Compound	Symmetry	System	Theory	Remark	Surface energy γ [J/m²]
ordered Hg₀.₅Zn₀.₅Te	R3m, #160	(112̄0) facet, 4.4 Å film	DFT-PBEsol	-	0.19
ordered Sc₀.₅In₀.₅N	C2/m, #12	(010) facet, 4.9 Å film	vdW-DF2	doubtful: it includes the strain energy of another functional's geometry	1.88
ordered Hf₀.₂₅Zr₀.₇₅N	Imm2, #44	(100) facet, 4.7 Å film	PET-OMat-S (machine-learned potential)	-	1.99
SnSi2CGe2	Cm	(010) surface, 3.7 Å film	r²SCAN+D3(BJ)	doubtful: it includes the strain energy of another functional's geometry	0.83
PdSb2	C2/c	(001) surface, 6.0 Å film	DFT (LDA)	doubtful: it includes the strain energy of another functional's geometry	0.96
MgZnO2	R-3m	(11-20) surface, 7.5 Å film	MACE-MPA-0 (machine-learned potential)	-	1.72
Cd₃SSeTe	Cm, #8	(010) facet, 6.5 Å film	DFT-PBEsol	-	0.34
In3PAs2	P3m1	(11-20) surface, 8.6 Å film	PET-OMat-S (machine-learned potential)	-	0.47
Sc₂In	P6₃/mmc, #194	(112̄0) facet, 7.6 Å film	DFT-PBE	-	1.14
Pb₃S₂Se	I4/mmm, #139	(110) facet, 9.1 Å film	DFT-PBE	doubtful	0.18
chalcopyrite AGSe	-	(110) facet, 6.3 Å film	DFT-r2SCAN	doubtful: it includes the strain energy of another functional's geometry	0.35
NiFe	P4mm	(110) surface, 7.1 Å film	MACE-MPA-0 (machine-learned potential)	-	2.46